Calculated properties

Within r2SCAN meta-GGA, the complex formed by a W substitutional on Hf and a Mg substitutional on Hf in monoclinic HfO2 (lowest-energy configuration for each charge state) (remark: not checked against measurements) is found to have a V_rel (q = -2, E_F = VBM) of 0.2 Å^3 and a relaxation volume ΔV_rel of the -2 charge state, Fermi energy at the conduction band edge of -1.5 Å^3.